Calculations on a C atom (bonded to O and 2 C, and to Pt of the surface) of intact adsorbed acetylacetone (enol) on pristine platinum (111) substrate (adsorbate coverage of 0.94 per nm²) with PBEsol ΔSCF on r²SCAN+rVV10 geometries (remark: its lab check passed, but had no case like this) yield a C 1s core-level binding energy (CLBE, Fermi-level reference, aligned to one measured peak) of 285.45 eV.

Calculations on a C atom (bonded to H and 2 C, and to 2 W of the surface) of intact adsorbed benzaldehyde on pristine tungsten (110) substrate (adsorbate coverage of 0.88 per nm²) with r²SCAN ΔSCF on r²SCAN+rVV10 geometries (remark: its lab check passed, but had no case like this) yield a C 1s core-level binding energy (CLBE, Fermi-level reference, aligned to one measured peak) of 284.60 eV.

With r²SCAN ΔSCF on r²SCAN+rVV10 geometries, we obtain for a C atom (bonded to 3 H and C) of intact adsorbed EtOH on clean β-Ga$_{2}$O$_{3}$(010) surface (adsorbate coverage of 0.73 per nm²) (remark: its lab check passed, but had no case like this; the surface is metastable, as it has a lower form) a C 1s BE (vs. E$_{vac}$ of the adsorbate-free surface, one-point calibration to experiment) of 290.86 eV.

Calculations on a C atom (bonded to 2 H, C and Al, and to Hf of the surface) of intact adsorbed AlEt3 on bare, unpassivated (001) surface of the monoclinic polymorph of HfO$_{2}$ (adsorbate coverage of 0.95 per nm²) with HSE06 ΔSCF on r²SCAN+rVV10 geometries (remark: its lab check passed, but had no case like this; the surface is metastable, as it has a lower form; at best metastable, as a reacted form is lower) yield a C 1s BE (vs. E$_{vac}$ of the adsorbate-free surface, one-point calibration to experiment) of 289.41 eV.

Calculations on a C atom (bonded to O and 2 C, and to O of the surface) of intact adsorbed hexafluoroacetylacetone (enol) on bare Cu2O(111) (coverage 0.81 per nm²) with PBEsol ΔSCF on r²SCAN+rVV10 geometries (remark: its lab check passed, but had no case like this; another termination may be more stable; the surface is metastable, as it has a lower form; includes a rearrangement of the slab; at best metastable, as a reacted form is lower; less sure, as electrons probably drifted into a level that the hole pulls down) yield a C 1s BE (vs. E$_{vac}$ of the adsorbate-free surface, one-point calibration to experiment) of 293.31 eV.

With PBEsol ΔSCF on r²SCAN+rVV10 geometries, we obtain for a C atom (in C4H11N2Zr; bonded to 2 H, N and Zr, and to Zr of the surface) of the adsorbed product of the step O-Zr(NMe2)3* → O-Zr(NMe2)(NMeCH2)* + HNMe2 (earlier: Zr(NMe2)4 binds at O-H and loses NMe2 as HNMe2) on hydroxylated monoclinic ZrO$_{2}$ ($\bar{1}$11) facet with 4.5 μ-OH groups per nm² (adsorbate coverage of 0.75 per nm²) (remark: its lab check passed, but had no case like this; the product may have lower forms) a C 1s BE (vs. E$_{vac}$ of the adsorbate-free surface, one-point calibration to experiment) of 288.65 eV.

With RPBE ΔSCF on r²SCAN+rVV10 geometries, we obtain for a C atom (in C3H9Si; bonded to 3 H and Si, and to Ru of the surface; one of 2 alike) of the adsorbed product of the step SiMe3(NMe2) → SiMe3* + NMe2* on pristine ruthenium (0001) substrate (adsorbate coverage of 0.99 per nm²) (remark: its lab check passed, but had no case like this; the product may have lower forms) a C 1s core-level binding energy (CLBE, Fermi-level reference, aligned to one measured peak) of 283.80 eV.

With HSE06 ΔSCF on r²SCAN+rVV10 geometries, we obtain for a C atom (in a molecule with no bond to the surface; bonded to 3 H and C) of intact adsorbed BuOH on hydroxylated α-Al$_{2}$O$_{3}$(0001) (15.3 bridging OH/nm²) (adsorbate coverage of 0.73 per nm²) a C 1s BE (vs. E$_{vac}$ of the adsorbate-free surface, one-point calibration to experiment) of 289.71 eV.

With r²SCAN ΔSCF on r²SCAN+rVV10 geometries, we obtain for a C atom (in C7H9Ru; bonded to H, 2 C and Ru; one of 4 alike) of the adsorbed product of the step Ru(EtCp)2 → Ru(EtCp)* + EtCp* on pristine iridium (111) substrate (adsorbate coverage of 0.98 per nm²) (remark: its lab check passed, but had no case like this; the product may have lower forms) a C 1s core-level binding energy (CLBE, Fermi-level reference, aligned to one measured peak) of 284.39 eV.

With PBEsol ΔSCF on r²SCAN+rVV10 geometries, we obtain for a C atom (in C3H8N; bonded to 2 H, C and N) of the adsorbed product of the step Hf(NEtMe)4 → Hf(NEtMe)3* + NEtMe* on bare α-quartz SiO2(0001), closed by siloxane bridges (coverage 0.70 per nm²) (remark: its lab check passed, but had no case like this; the product may have lower forms) a C 1s BE (vs. E$_{vac}$ of the adsorbate-free surface, one-point calibration to experiment) of 291.56 eV.

With PBEsol ΔSCF on r²SCAN+rVV10 geometries, we obtain for a C atom (in C2H6GaO; bonded to 3 H and C) of the adsorbed product of the step O-GaEt2* + H2O → O-GaEt(OH)* + C2H6 (earlier: GaEt3 binds at O-H and loses Et as C2H6) on OH-terminated bixbyite In$_{2}$O$_{3}$(111) with a bridging OH density of 3.4 nm⁻² (adsorbate coverage of 0.56 per nm²) (remark: its lab check passed, but had no case like this; the product may have lower forms) a C 1s BE (vs. E$_{vac}$ of the adsorbate-free surface, one-point calibration to experiment) of 289.01 eV.

With PBEsol ΔSCF on r²SCAN+rVV10 geometries, we obtain for a C atom (bonded to H, 2 C and Mg; one of 10 alike) of intact adsorbed MgCp2 on β-Si$_{3}$N$_{4}$(0001) surface with 6.0 OH and 6.0 NH groups per nm² (adsorbate coverage of 0.67 per nm²) (remark: its lab check passed, but had no case like this; the surface is metastable, as it has a lower form) a C 1s BE (vs. E$_{vac}$ of the adsorbate-free surface, one-point calibration to experiment) of 288.96 eV.

Calculations on a C atom (in CH3; bonded to 3 H, and to Si of the surface) of reacted AlMe2(OiPr) (split into C4H10AlClO (with Cl from the slab, with no bond to the surface) and CH3 (on Si)) on Cl-terminated Si(111) (one Cl per top-layer Si atom) (adsorbate coverage of 0.87 per nm²) with r²SCAN ΔSCF on r²SCAN+rVV10 geometries (remark: its lab check passed, but had no case like this; other products may be lower) yield a C 1s BE (vs. E$_{vac}$ of the adsorbate-free surface, one-point calibration to experiment) of 288.94 eV.

With r²SCAN ΔSCF on r²SCAN+rVV10 geometries, we obtain for a C atom (in C2H5OZn; bonded to 3 H and C) of the adsorbed product of the step O-ZnEt* + N2O → O-Zn(OEt)* + N2 (earlier: ZnEt2 binds at O-H and loses Et as C2H6) on hydroxylated wurtzite ZnO(0001), with 5.6 bridging OH per nm² (coverage 0.92 per nm²) (remark: its lab check passed, but had no case like this; the slab has an unscreened polarization field; the slab's own field lowers the top's lines by roughly 0.2 eV against the substrate's; the product may have lower forms) a C 1s BE (vs. E$_{vac}$ of the adsorbate-free surface, one-point calibration to experiment) of 287.94 eV.

Calculations on a C atom (bonded to 3 H and Al; one of 2 alike) of intact adsorbed AlMe3 on clean anatase TiO$_{2}$(101) (adsorbate coverage of 0.86 per nm²) with HSE06 ΔSCF on r²SCAN+rVV10 geometries (remark: its lab check passed, but had no case like this) yield a C 1s BE (vs. E$_{vac}$ of the adsorbate-free surface, one-point calibration to experiment) of 288.06 eV.